Simulation summary

When IrH(CO)₄* → Ir(CO)₄* + H* on Ir(111) already carrying 5.8 × 10¹⁴ CO/cm² (surface cell area 1.03 nm²) is calculated with RPBE//rev-vdW-DF2 (remark: the layer rearranges into a higher form than its reference, and a lower one may exist; only an estimate, as no saddle converged; the clean surface's value is doubtful), the ΔEa,app (covered − clean), with gas-phase reference states is 1.91 eV.
When the reaction Ta-N + NH3 → Ta-NH2 + H-N of one molecule with one Ta-N bond in Ta₃N₅ with an amorphous structure (one typical site with d(Ta–N) = 2.08 Å, CN(attacked Ta) = 6 N, CN(leaving N) = 4 Ta, ∠Ta–N–Ta = 99°, 103° and 110° to this bond) is calculated with rev-vdW-DF2 on r2SCAN+rVV10 geometries (remark: the same calculation in r2SCAN+rVV10 missed its lab check on reaction energies; a learned potential made the glass; other bonds change too; the search is unsure in glasses with a metal; the molecule splits at another bond first; the attacked bond doesn't fully break; the search may have missed a lower form), the reaction energy relative to the gas-phase molecule and the pristine glass (negative = exothermic) is 1.54 eV.
When near-interface N_O in an a-HfO₂/a-SiO₂ stack (1.3 Å into the amorphous HfO2 from interface 1, at a site bonded to 3 Hf, Fermi level at the VBM of amorphous HfO2, against N2 molecules and O2 molecules) is calculated with r2SCAN meta-GGA (remark: one site in one model; a nearby site is lower; a lower state of another sort isn't counted; includes a wider rearrangement of the stack; not converged with the cell's size; not checked against measurements), the defect formation energy E_f for q = +4 is 1.20 eV.
We ran PBEsol on HSE06 geometries on a zinc-for-silicon substitution in zinc-blende silicon carbide (3C polytype, charge -1, spin 1/2, about C3v symmetry, nucleus: Si with 4 C at 1.86 to 1.90 Å, 1.86 Å from the atom with the most spin, mean of 3 alike) (remark: the isotropic part lacks core polarization) and found that its ²⁹Si isotropic hyperfine coupling constant is 15.9 MHz and its anisotropic ²⁹Si hyperfine constant b (A∥ = a + 2b) is 0.16 MHz.
We ran r2SCAN+rVV10 on a surface O atom (bonded to H, and to Si of the adsorbate; donating an H bond to O; 0.2 Å above the adsorbate-free surface's top heavy atom) beside reacted SiHCl3 (split into Cl3HOSi (with OH from the slab, with no bond to the surface) and H (on Ge)) on Ge(100)-(2×1), with one OH and one H on each dimer, and every OH on the same side of the row (coverage 0.78 per nm²) (remark: other products may be lower) and found that its bond length d(O-H) is 1.00 Å, its surface–adsorbate O–Si bond length is 1.60 Å and its H-to-acceptor separation in the H bond donated to oxygen is 1.62 Å.
When the oxidation of the Si–Ge bond in the SiGe cluster model SiH₂(GeH₃)-GeH₃ by HOCl in aqueous solution (3 extra explicit waters, c(etchant) = 1 mol/L, oxidation in one step) is calculated with ωB97M-V/SMD//B3LYP-D4 (remark: this method missed its lab check; only the oxidant's O transfer was searched, and its Cl transfer may be much faster; ωB97M-V's barriers for Ge and SiGe are far above those from measured etch rates), the gas-phase electronic contribution to the activation free energy at 25 °C is 95.1 kJ mol⁻¹, the implicit solvation contribution to the free energy barrier at 25 °C is -40.1 kJ mol⁻¹, the zero-point correction to the Gibbs free energy barrier at 25 °C is -0.3 kJ mol⁻¹, the ΔH_therm contribution to ΔG‡(25 °C) is 1.6 kJ mol⁻¹ and the -TΔS term in the Gibbs free energy barrier at 25 °C is 49.6 kJ mol⁻¹.
When an O atom (bonded to 2 In and 1 Ga; 3.32 Å from the defect) at an O vacancy holding one H (charge +1; as H on metal; the missing O was bonded to 1 In and 2 Ga; nearest metals Ga at 1.6 Å, In at 2.1 Å, Ga at 2.1 Å, In at 3.5 Å and Ga at 3.7 Å) in amorphous In-Ga oxide (In:Ga = 1:1) is calculated with r2SCAN meta-GGA (remark: such values missed their lab check; a learned potential made the glass), the ¹⁷O quadrupole coupling constant (C_Q) is 5.11 MHz and the electric field gradient asymmetry parameter is 0.04.
When gaseous Zr(OMe)4(PH3) (name: tetramethoxo(phosphine)zirconium) is calculated with ωB97X-D3(BJ), the minimum center–ligand bond length r(Zr–O) is 1.932 Å, the center-to-ligand d_max(Zr–O) is 1.977 Å, the Zr–P distance is 2.937 Å, the smallest angle between two Zr–O bonds at the same Zr atom is 100 degrees, the maximum O-Zr-O angle is 116 degrees and the O-Zr-P bond angle (min.) is 70 degrees.
We ran RPBE//rev-vdW-DF2 on Rh(cyclo[CCHCHCHCH]) adsorbed on Al/Rh-terminated RhAl(110) precovered with 3.0 Cl per nm² (surface cell area 1.01 nm²) (remark: the same calculation in rev-vdW-DF2 missed its lab check on clean surfaces) and found that its formation energy, ΔE_form, using solid Rh, CH₄ gas and H₂ gas as references is 7.55 eV.
We ran r2SCAN+rVV10 on Ce-doped t-HfO₂ (P42/nmc, 12.5% Ce on cation sites) (epitaxial constraint: polar phase (111), biaxial strain -2%, orientation of lowest energy for this phase, 1 SQS, Hf₂₈Ce₄O₆₄) (remark: this method missed its lab check; the tetragonal cell is distorted, and is tetragonal only on average) and found that its film energy relative to the polar orthorhombic phase (Pca2_1) film is 27.5 meV per formula unit.
When a Ga atom (neighbours O at 1.90, 1.94, 1.95, 2.17 and 2.33 Å; H at 1.58 Å; nearest metal Ga at 2.96 Å; 1.58 Å from the defect) at an O vacancy holding one H (charge -1; as H on metal; the missing O was bonded to 4 Ga; nearest metals Ga at 1.4 Å, Ga at 1.8 Å, Ga at 2.3 Å, Ga at 2.5 Å and Ga at 3.3 Å) in amorphous indium gallium oxide with an atomic In:Ga ratio of 1:5 is calculated with r2SCAN ΔSCF (remark: not checked against measurements; a learned potential made the glass; it may ionize in a larger cell; metals trap two of the electrons, and in HSE06 such forms are almost never as stable as charge +1; without the cell's charged background, about 0.2 eV higher per unit of positive charge), the gallium 2p core-level binding energy minus its mean value in the film without defects is -0.93 eV.
We ran optB88-vdW//rev-vdW-DF2 on WOCl₄ on Si-terminated tetragonal WSi₂(112) with 5.6 preadsorbed I atoms per nm² (surface cell area 1.24 nm²) (remark: the same calculation in rev-vdW-DF2 missed its lab check on clean surfaces; the surface itself rearranges; the layer rearranges into a higher form than its reference, and a lower one may exist; an adsorbed state may be short-lived; the layer has a lower arrangement that the search missed; may include a further rebuilding of the surface; the clean surface was searched harder than the layer; it binds differently on the clean surface) and found that its adsorption energy penalty vs. the clean surface (positive = weaker binding) is 1.55 eV.
We ran HSE06 hybrid DFT on the tantalum–oxygen complex (Ta_Zr–Oᵢ) in baddeleyite (zirconia) (charge 0, spin 1/2, about C1 symmetry, nucleus: Ta with 7 O at 1.94 to 2.31 Å, part of the defect, 3.73 Å from the atom with the most spin) (remark: transition-metal guests' couplings missed their lab check; this charge is never the stable one; the PAW potential made test molecules' isotropic parts too large; the isotropic part lacks core polarization; in a test radical the isotropic part was over 25% off the all-electron value) and found that its smallest-magnitude principal value of the ¹⁸¹Ta hyperfine coupling tensor is -0.28 MHz, its A(¹⁸¹Ta) principal component (intermediate in magnitude) is -0.67 MHz and its principal ¹⁸¹Ta hyperfine coupling constant (largest in magnitude) is -1.09 MHz.
When the vapor-phase conversion of TiH(CH₃)Cl₂ and SiH₄ into TiH₂(CH₃)Cl and SiH₃Cl by exchange of ligands is calculated with CCSD(T)//ωB97X-D3(BJ) (remark: not checked against measurements; the saddle lies below the separated products; its basis overbinds saddles with such heavy atoms, so the barrier is probably too low), the enthalpy of the singlet transition state relative to the separated reactants at 298 K is 104.0 kJ mol⁻¹.
When a Ga atom (bonded to 5 O; 2.42 Å from the defect) at an O vacancy (charge +2; the missing O was bonded to 1 In and 2 Ga; nearest metals Ga at 2.1 Å, Ga at 2.4 Å, Ga at 2.8 Å, In at 3.2 Å and Ga at 3.4 Å) in amorphous indium gallium oxide with an atomic In:Ga ratio of 1:2 is calculated with HSE06 on r2SCAN geometries (remark: such values missed their lab check; a learned potential made the glass; includes a lasting rearrangement of the glass), the gallium-71 quadrupolar coupling C_Q is -19.3 MHz.
We ran rev-vdW-DF2//r2SCAN+rVV10 on the reaction N-Ti(NEtMe)3* + NH3 → N-Ti(NH2)(NEtMe)2* + HNEtMe (co-reactant's ligand exchange; following N-H* + Ti(NEtMe)4 → N-Ti(NEtMe)3* + HNEtMe; the grafted Ti is bonded to one N of the surface) on TiN(111) with a full monolayer of NH in the next-layer N positions (0.93 nm² surface cell) (remark: r2SCAN+rVV10 missed its lab check on barriers; a lower path may exist) and found that its activation energy from the adsorbed state is 1.81 eV, its apparent activation energy (TS relative to the separated reactants) is 1.49 eV, its reverse reaction barrier measured from an intermediate is 2.36 eV and its overall energy barrier including desorption (largest rise from any state to a later one) is 1.81 eV.
When the selenium–hydrogen complex (Se_As–Hᵢ) in gallium arsenide (charge 0, C3v symmetry, local vibrational mode: the 2nd highest of 2, a bend or wag of H across its bond to Ga, 2-fold degenerate) is calculated with r2SCAN meta-GGA, the mode kinetic energy fraction on the defect H is 0.99.
When Be-substituted m-phase Hf₀.₅Zr₀.₅O₂ (P21/c) with a Be cation fraction of 3.12% and a compensating O-vacancy fraction of 1.56% (epitaxial constraint: polar phase (001), biaxial strain -2%, orientation of lowest energy for this phase, 1 SQS, Zr₁₆Hf₁₅BeO₆₃) is calculated with DFT-LDA (remark: not checked against measurements), the film energy relative to the polar orthorhombic phase (Pca2_1) film is -36.5 meV per formula unit.
When the aluminum–molybdenum complex (Al_In–Mo_In) in bixbyite indium oxide (most stable configuration of each charge state) is calculated with HSE06 hybrid DFT (remark: not checked against measurements), the lower bound over defect orientations of the formation energy change per unit tensile biaxial strain in the (001) plane, charge +3, Fermi level at VBM is 88 meV/%, the largest (most positive) strain derivative of the formation energy among defect orientations, (001) biaxial tension, charge state +3, Fermi level at the valence band maximum is 122 meV/%, the strain derivative of the defect formation energy for uniaxial stress along [110] (tensile strain positive), charge state +3, EF at the VBM, minimum over defect orientations is 9 meV/% and the max ∂E_form/∂ε for [110] uniaxial stress, tension positive, maximum taken over orientations, charge state q = +3, εF = VBM is 73 meV/%.
When the band of the O-H stretch of weakly hydrogen-bonded OH bonded to Si (the lower in wavenumber of 2 such; one mode per cell) at the reacting site before the step Ge-O-H* + HfCl4 → Ge-O-HfCl3* + HCl (earlier: GeCl4 binds at O-H and loses Cl as HCl, then H2O replaces the grafted group's Cl with OH, releasing HCl (three times)) on α-cristobalite SiO₂(101) slab bearing 4.9 single silanols (≡Si-OH) per square nanometer of surface (cell area 1.6 nm²) is calculated with rev-vdW-DF2 (remark: such values missed their lab check in r2SCAN+rVV10), the harmonic vibrational frequency is 3541 cm^-1.
We ran r2SCAN meta-GGA on zinc blende Al₀.₇₅Sc₀.₂₅N with As on 8.33% of the anion sites (zero stress, one Al₃₆Sc₁₂N₄₄As₄ special quasirandom structure (SQS)) (remark: not checked against measurements) and found that its E − Ewz is 111.2 meV per formula unit.
When a free-standing 1.12 nm thick (100) film of PdSi (Pnma) (16 atomic layers, both faces Si-terminated and cut 0.97 Å above the next Pd layer) is calculated with r2SCAN meta-GGA (remark: not checked against measurements), the energy ΔE above the bulk crystalline phase (T = 0 K) is 0.273 eV/atom and the excess energy per unit nominal surface area at 0 K is 1.65 J/m^2.
We ran rev-vdW-DF2 on the band of the C-C stretch of CH bonded to two C and Ru (mixed with the bend of CH bonded to two C and Ru; the higher in wavenumber of 2 such; 2 modes per cell) at the reacting site after the step O-H* + RuCp2 → O-Ru(C5H5)* + CpH on hydroxylated m-HfO₂(1̄11) with 2.3 terminal and 2.3 bridging OH groups per nm² (cell area 1.3 nm²) (remark: such values missed their lab check in r2SCAN+rVV10; the product may have lower forms) and found that its intensity-weighted harmonic frequency ΣI_iω_i/ΣI_i is 1343 cm^-1.
When a free-standing (111) film of 5 cation layers cut from polar orthorhombic (Pca21) Hf0.5Zr0.5O2 (polar axis c, Hf and Zr in alternate planes, with 4 × (O replaced by 2 F) on each face per 45 Å² cell) is calculated with r2SCAN on r2SCAN+rVV10 geometries (remark: not checked against measurements; includes the effect of the field from its faces' net charge), the slab excess energy over the bulk crystal and isolated HF and H₂O at 0 K, divided by the combined area of both faces is -1.189 J/m^2 and the energy with respect to the bulk monoclinic (P21/c) phase and isolated HF and H₂O molecules at 0 K is -282.2 meV per cation.
We ran PBEsol ΔSCF on r2SCAN+rVV10 geometries on a C atom (in C4H10AlO; bonded to H, O and 2 C) of reacted AlMe2(OiPr) (split into C4H10AlO (on Al and N) and CH3 (on Al)) on bare AlN(10-10) (coverage 0.59 per nm²) (remark: its lab check passed, but had no case like this; other products may be lower) and found that its C 1s BE (vs. E_vac of the adsorbate-free surface, one-point calibration to experiment) is 291.69 eV.
When the band of the Si-H stretch of SiH bonded to three Si (2 modes per cell) at the reacting site after the step SiHCl3(g) → SiHCl2* + Cl* (at two neighbouring top atoms (bare Si and bare Si)) on otherwise H-terminated Si(111) (cell area 1.2 nm²) is calculated with r2SCAN+rVV10 (remark: not checked against measurements; the product may have lower forms), the integrated IR absorption intensity per cell, polarised along the surface normal is 11 km/mol.
We ran HSE06 hybrid DFT on an Al atom (bonded to 5 O at 1.79 to 1.94 Å; 2.3 Å from the defect's centre; 5.5 Å into the amorphous Al2O3 from the other interface) at an O vacancy (charge 0; 4.2 Å into the amorphous Al2O3 from the interface) in a stack of amorphous Al₂O₃ on an amorphous In₃GaZn₂O₈ substrate (remark: one small model of the interface) and found that its IAO-derived net atomic charge q(Al) in the ground state is 1.25 e.
When an interstitial magnesium atom in c-boron nitride (neutral charge state, defect density 1×10²⁰ cm⁻³) is calculated with PBEsol (partly with r2SCAN force constants) + T-matrix and Boltzmann transport (remark: the same calculation in r2SCAN missed its lab check; from a small supercell, whose images affect the defect strongly), the lattice thermal conductivity reduction at room temperature is 70 % and the increase in thermal resistivity at room temperature is 2.7 m K/kW.
When Ge adsorbed on free-standing single-layer 2H-MoTe₂ is calculated with HSE06 hybrid DFT (remark: not checked against measurements), the binding energy of the free neutral atom to the sheet (positive if bound) is 0.98 eV.
When MoOCl₃(a) → MoCl₃(a) + O(a) on the Mo(110) surface with a preadsorbed zinc density of 14.3 atoms/nm² (surface cell area 1.12 nm²) is calculated with harmonic transition-state theory on r2SCAN+rVV10//rev-vdW-DF2 (remark: the same calculation in rev-vdW-DF2 missed its lab check on clean surfaces' barriers; may be too fast, as any rise to the separated fragments isn't counted), the log10 of the rate constant of the forward reaction in s⁻¹ at 200 °C is -6.4, the log10 of the rate constant of the forward reaction in s⁻¹ at 300 °C is -3.0, the log10 of the rate constant of the forward reaction in s⁻¹ at 400 °C is -0.6 and the reactive sticking coefficient at 300 °C (log10) is -1.5.
When a C atom (bonded to H, 2 C and Zr; one of 5 alike) of intact adsorbed ZrCp(NMe2)3 on Ru(0001) with a quarter monolayer of atomic oxygen adsorbed at hcp hollows in a (2×2) arrangement (adsorbate coverage of 0.99 per nm²) is calculated with PBEsol ΔSCF on r2SCAN+rVV10 geometries (remark: not checked against measurements), the core-level C 1s binding-energy shift (relative to C bonded to H, 2 C and Zr in gaseous ZrCp(NMe2)3, after adding the adsorbate-free surface's work function) is 0.04 eV.
When the decomposition of chemisorbed or physisorbed CH₂CCHC(CH₂)O to surface-bound CH₂C(O)CHCCH and H on Al/Ru-terminated RuAl(110) is calculated with rev-vdW-DF2 (remark: this method missed its lab check), the intrinsic activation energy of the surface step, from the adsorbed reactant is 0.19 eV.